formula; symmetry; case; functional; result
Ac2Se3SnTe4; Amm2; -; r²SCAN+rVV10; "integrated solar absorptance A_sol of an optically flat surface 45 %; negative of the ratio of the real to the imaginary part of the permittivity at 633 nm 0.04; 633 nm reflectivity 46 %; visible light transmission (VLT) at 10 nm film thickness 60 %; polarised reflectance contrast ΔR at 633 nm 31 points; second-largest principal plasma energy ħω_p as a fraction of the largest 0.98"
AlBe2Ni2; I4/mmm; -; r²SCAN; "integrated solar absorptance A_sol of an optically flat surface 44 %; negative of the ratio of the real to the imaginary part of the permittivity at 555 nm 0.00; 555 nm reflectivity 47 %; visible light transmission (VLT) at 10 nm film thickness 31 %; polarised reflectance contrast ΔR at 555 nm 1 points; second-largest principal plasma energy ħω_p as a fraction of the largest 1"
AlMg2Sc; P4/mmm; -; r²SCAN; "integrated solar absorptance A_sol of an optically flat surface 39 %; negative of the ratio of the real to the imaginary part of the permittivity at 350 nm 0.16; 350 nm reflectivity 49 %; visible light transmission (VLT) at 10 nm film thickness 27 %; polarised reflectance contrast ΔR at 350 nm 7 points; second-largest principal plasma energy ħω_p as a fraction of the largest 1"
Hf2S3Zr2; P-3m1; wavelength: 633, thickness: 10; r²SCAN; "integrated solar absorptance A_sol of an optically flat surface 50 %; T_vis (10 nm film) 22 %; photon-energy span of the hyperbolic band 0.00 eV"